ordered HgS0.2Se0.8 [R3m], (11-20) slab, 6.5 Å slab / DFT-r2SCAN (remark: doubtful: it includes the strain energy of another functional's geometry) / specific surface energy 0.22 J m⁻²
alpha-lead(II) fluoride [Pnma], (001) slab, 3.8 Å slab / DFT-r2SCAN / specific surface energy 0.25 J m⁻²
Co2NiCu2 [Immm], (001) slab, 12.4 Å slab / EAM (force field) / specific surface energy 2.28 J m⁻²
LiGaS2 (lithium gallium sulfide) [P3m1], (11-20) slab, 15.2 Å slab / DFT (LDA) (remark: doubtful: it includes the strain energy of another functional's geometry) / specific surface energy 0.41 J m⁻²
ZnSnO3 (zinc metastannate) [C2/m], (100) slab, 12.6 Å slab / MACE-MPA-0 (machine-learned potential) / specific surface energy 0.67 J m⁻²
C54 titanium digermanide, (100) slab, 6.2 Å slab / DFT-r2SCAN / specific surface energy 1.64 J m⁻²
WC-type tantalum monocarbide [P-6m2], (11-20) slab, 4.5 Å slab / PET-MAD-S 1.6 (machine-learned potential) / specific surface energy 2.97 J m⁻²; vs lab value: TaC (phase not stated): mean surface energy = 1.29 J/m² (1373 K)
WVO4 [Cmmm], (100) slab, 9.9 Å slab / DFT-r2SCAN (remark: not the ground state; doubtful: it includes the strain energy of another functional's geometry) / specific surface energy 1.42 J m⁻²
AgCuAs2S2 [Pmn21], (100) surface, 5.8 Å film / SevenNet-l3i5 (machine-learned potential) / specific surface energy 0.27 J m⁻²
InTe (indium monotelluride) [Fm-3m], (001) slab, 9.2 Å slab / DFT-PBE (remark: doubtful: it includes the strain energy of another functional's geometry) / specific surface energy 0.13 J m⁻²
ZrTaC2 [R-3m], (10-10) slab, 3.7 Å slab / DFT-PBE (remark: doubtful: it includes the strain energy of another functional's geometry) / specific surface energy 2.89 J m⁻²
fluorite cadmium(II) fluoride [Fm-3m], (111) slab, 15.8 Å slab / DFT-r2SCAN / specific surface energy 0.48 J m⁻²